Calculated properties

r2SCAN+rVV10 predicts that the (221) surface of Na6Bi2O (space group C2/c) (remark: perhaps lowered by a distortion) has a surface energy of 0.41 J/m².